Computed values

Ba3Nb2TiO9 in P-3m1, No. 164 | PBEsol | average volume per atom: 13.2 Å3/atom
NbPt in Pnma, No. 62 | PBEsol | lowest optical-branch frequency at the BZ center (negative for an imaginary mode): 30.77 1/cm
KBaHgBi in F-43m, No. 216 | WC | E_form: -0.63 eV per atom
In2GaAs3 in C2/m, No. 12 | r2SCAN | N(E) within ~0.4 eV of E_F: 0.291 states/eV per atom
LiVIrAl in F-43m | PBEsol | E_form: -0.58 eV per atom
Ba3HfTi2O9 in Amm2, No. 38, -1.5% equibiaxial strain in (010) | r2SCAN | electron effective mass m*: 1.97 mₑ
Lu6AsS4 in Cmcm, No. 63 | BEEF-vdW | N(E) within ~0.4 eV of E_F: 0.498 states/eV per atom
RbFeO6I in P312, No. 149, pressure: 5 GPa | PBEsol | maximum spin magnetic moment on a single atom: 1.700 μB
Hf3NiP in Cmcm, No. 63 | PBEsol | E_form: -0.70 eV per atom
Ta3V2Mo4 in P-3m1, No. 164 | r2SCAN (remark: doubtful) | N(E) within ~0.2 eV of E_F: 0.809 states/eV per atom
La3Pt2Ge2 in Immm, No. 71, cell parameters taken from La3Ni2Ge2 | HSE06 | N(E) within ~0.2 eV of E_F: 0.490 states/eV per atom
MgHgZn2Te4 in Amm2, No. 38, +1% equibiaxial strain in (010) | HSE06 | average volume per atom: 32.0 Å3/atom